Q: What does r²SCAN on HSE06 geometries give for Os replacing Hf in monoclinic HfO2 (charge 0, spin 1, about C1 symmetry, nucleus: Hf with 7 O at 2.04 to 2.29 Å, 3.35 Å from the atom with the most spin, mean of 2 alike) (remark: hardly checked against measurements for such a metal; the isotropic part lacks core polarization)?
A: The Hf-177 isotropic HFCC is 8.87 MHz and the ¹⁷⁷Hf anisotropic hyperfine parameter b (A∥ = a + 2b) is 0.46 MHz.

Task: estimate the DFT-HSE06 result for Y on Hf's site next to a vacancy of O in HfZrO4 (Pc) (polar orthorhombic phase, Hf and Zr in alternate (001) planes, charge 0, spin 1/2, on the O site with 2 Hf and 1 Zr at a mean 2.11 Å, about C1 symmetry, nucleus: Hf with 6 O at 2.02 to 2.22 Å, 3.6 Å from the atom with the most spin) (remark: the isotropic part lacks core polarization).
Answer: Hf-177 isotropic HFCC 54.1 MHz and ¹⁷⁷Hf anisotropic hyperfine parameter b (A∥ = a + 2b) 7.90 MHz